Computed values

amorphous-phase In2O3, O atom (of a hydroxyl; neighbours In at 2.21 Å (which has 6 O), In at 2.24 Å (6 O), In at 2.25 Å (6 O); H at 0.969 Å; 0.97 Å from the defect) at two interstitial H from a split H2 (charge 0; as one H on metal and a hydroxyl; the metals nearest to either H are In at 1.7 Å, In at 2.7 Å, In at 2.8 Å, In at 2.9 Å and In at 3.2 Å) by LAK ΔSCF on r2SCAN geometries (remark: a learned potential made the glass; includes a lasting rearrangement of the glass) → O 1s chemical shift in binding energy, referenced to the average of all O sites in the defect-free film 2.03 eV
non-crystalline In–Ga–Zn oxide with [In]:[Ga]:[Zn] = 4:1:1, O atom (of a hydroxyl; neighbours In at 2.21 Å (which has 5 O), In at 2.39 Å (5 O), In at 2.41 Å (5 O); H at 0.968 Å; 0.97 Å from the defect) at interstitial H (charge -1; as a hydroxyl; nearest metals In at 2.6 Å, In at 2.7 Å, In at 2.7 Å, In at 2.7 Å and In at 2.7 Å) by HSE06 ΔSCF on r2SCAN geometries (remark: a learned potential made the glass; the structure isn't a minimum in HSE06; it may ionize in a larger cell; metals trap two of the electrons, and in HSE06 such forms are almost never as stable as charge +1; without the cell's charged background, about 0.2 eV higher per unit of positive charge) → O 1s chemical shift in binding energy, referenced to the average of all O sites in the defect-free film 1.29 eV
bilayer model 2 of a-SiO2 on top of a-InGaZnO4, O atom (bonded to 1 H at 0.97 Å, 1 Ga at 1.83 Å and 1 In at 2.23 Å; bonded to the added H; 2.0 Å into the amorphous InGaZnO4 from the interface) at an O vacancy with added H (charge +3; 2.4 Å into the amorphous InGaZnO4 from the interface) in a stack by r2SCAN ΔSCF on HSE06 geometries (remark: atoms' shifts narrowly missed their lab check; one small model of the interface; includes a wider rearrangement of the stack; an unsure alignment; atoms move off their sites; the passivant doesn't stay bonded at the defect) → O 1s chemical shift relative to the same atom in the absence of the defect 1.93 eV
orthorhombic Hf0.5Zr0.5O2(100) on amorphous SiO2, O atom (bonded to 1 H at 0.96 Å, 1 Si at 1.80 Å and 1 Zr at 2.25 Å; bonded to the added H; 0.8 Å into the amorphous SiO2 from the interface) at interstitial H (charge +1; 1.0 Å into the amorphous SiO2 from the interface) in a stack by r2SCAN ΔSCF on HSE06 geometries (remark: atoms' shifts narrowly missed their lab check; one small model of the interface; the alloy is an ordered stand-in; includes this model's interface dipole) → O 1s core-level binding-energy shift relative to the mean line inside the defect-free orthorhombic Hf0.5Zr0.5O2 1.78 eV
unstrained Si0.25Ge0.75(001) with an overlayer of SiO2, O atom (bonded to 2 Si at 1.62 to 1.68 Å with an angle of 161°; 3.4 Å from the defect's centre; 1.8 Å into the amorphous SiO2 from the interface) at a Ge dangling bond (backed by two Ge and one Si) (charge -1; 0.1 Å into the Si0.25Ge0.75 from the interface) in a stack by PBEsol ΔSCF on HSE06 geometries (remark: atoms' shifts narrowly missed their lab check; one small model of the interface; the alloy is an ordered stand-in) → O 1s binding energy shift relative to the average inside the defect-free amorphous SiO2 -1.11 eV, O 1s binding energy shift due to initial-state effects, relative to the line averaged over the interior of the amorphous SiO2 before the defect is introduced -0.38 eV, core-hole relaxation contribution to the O 1s chemical shift vs. the defect-free a-SiO2 interior average -0.73 eV
pristine cobalt (0001) substrate, O atom (in CO; bonded to C) of reacted COS (split into CO (on Co) and S (on Co)), surface coverage 1.19 nm⁻² by r2SCAN ΔSCF on r2SCAN+rVV10 geometries (remark: not checked against measurements; other products may be lower) → BE(O 1s) + Φ(adsorbate-free surface) − BE(O 1s, O bonded to C in COS gas) -4.65 eV, O 1s BE shift, initial-state part (adsorbate-free surface WF added, reference: O bonded to C in gas-phase COS) -0.59 eV, O 1s BE shift due to final-state effects, referenced to O bound to C in COS vapor (WF of the adsorbate-free surface added to the BE) -4.06 eV
amorphous Al2O3 on amorphous InGa3Zn2O8, O atom (bonded to 3 Al at 1.74 to 1.89 Å; 2.5 Å from the defect's centre; 5.1 Å into the amorphous Al2O3 from the interface) at an O vacancy (charge 0; 5.2 Å into the amorphous Al2O3 from the interface) in a stack by PBEsol ΔSCF on HSE06 geometries (remark: atoms' shifts narrowly missed their lab check; one small model of the interface) → O 1s binding energy shift relative to the average inside the defect-free amorphous Al2O3 -0.69 eV, O 1s binding energy shift due to initial-state effects, relative to the line averaged over the interior of the amorphous Al2O3 before the defect is introduced -0.40 eV, core-hole relaxation contribution to the O 1s chemical shift vs. the defect-free a-Al2O3 interior average -0.29 eV
amorphous SiO2 with 4.1 OH per nm², O atom (in C2H7O2Si; bonded to H and Si; donating an H bond to O) of the adsorbed product of the step O-SiMe(OMe)2* + H2O → O-SiMe(OH)(OMe)* + MeOH (earlier: SiMe(OMe)3 binds at O-H and loses OMe as MeOH), coverage 0.69 per nm² by HSE06 ΔSCF on r2SCAN+rVV10 geometries (remark: not checked against measurements; one small patch, and a learned potential made the glass; the surface is metastable, as it has a lower form; the product may have lower forms) → O 1s BE shift from O with 2 bonded H neighbors in H2O vapor -2.00 eV